DFT results

Task: estimate the optB88-vdW//rev-vdW-DF2 result for Hf(CH2)(CH3)Cp2 adsorbed on Hf/N-terminated HfN(100) (remark: the same calculation in rev-vdW-DF2 missed its lab check).
Answer: reaction energy of formation from solid hafnium, gaseous CH4 and gaseous H2 9.43 eV

Q: What does HSE06 give for Cl interstitial in amorphous InGaZnO4 (cooling rate 270 K/ps) (at a site where it rests at charge -1 as a chloride ion, with Cl bonded to Zn at 2.38 Å, Zn at 2.40 Å, In at 2.75 Å, Fermi level at the conduction band minimum, against ½Cl2) (remark: a learned potential made the glass; not checked against measurements; one site in one model)?
A: The E_f (q = -1) is -0.94 eV.

Task: estimate the HSE06 result for a C vacancy near the interface of SiO2 on 4H-SiC(1-100) (2.0 Å into the 4H-SiC from interface 1, at a site bonded to 4 Si, Fermi level at the VBM of 4H-SiC, against graphite) (remark: one site in one model; the defect moves or rebonds away from this site; includes a wider rearrangement of the stack; not checked against measurements).
Answer: E_f (q = +2) 1.15 eV

Q: What does r2SCAN+rVV10//rev-vdW-DF2 give for CH2CH2OH adsorbed on Ir(111) precovered with 1.9 (MeCp) per nm² (1.61 nm² cell) (remark: the same calculation in rev-vdW-DF2 missed its lab check on clean surfaces)?
A: The formation energy w.r.t. CH4(g) + H2O(g) + H2(g) is 1.35 eV.

Task: estimate the RPBE//rev-vdW-DF2 result for SiHI2 adsorbed on Si-terminated Mo3Si(110) precovered with 8.9 Cl per nm² (1.35 nm² cell) (remark: the same calculation in rev-vdW-DF2 missed its lab check on clean surfaces; the surface itself rearranges).
Answer: formation energy w.r.t. HI(g) + SiH4(g) + H2(g) 0.42 eV

Q: What does HSE06 give for interstitial O in non-crystalline In-Ga oxide of metal ratio In:Ga = 1:1 (at a site where it rests at charge 0 as a peroxide ion, with O bonded to Ga at 1.94 Å, In at 2.27 Å, and O bonded to Ga at 1.89 Å, Ga at 2.07 Å, Fermi level at the conduction band minimum, against ½O2) (remark: a learned potential made the glass; not checked against measurements, and a related check on crystals missed; one site in one model)?
A: The E_f (q = 0) is 0.82 eV and the E_f (q = -2) is -0.43 eV.

Task: estimate the r2SCAN+rVV10//rev-vdW-DF2 result for CF3C(O)CC(CF3)O on Al/Cu-terminated η2-CuAl(001) (axis setting b < c < a) (remark: the same calculation in rev-vdW-DF2 missed its lab check).
Answer: formation energy w.r.t. H2O(g) + CH4(g) + HF(g) + H2(g) 8.30 eV

Task: estimate the PBEsol on r2SCAN geometries result for a neutral palladium-site vacancy in hexagonal Pd2Si (P-62m, no. 189) (remark: not checked against measurements).
Answer: E_f (bulk Pd reference) 1.71 eV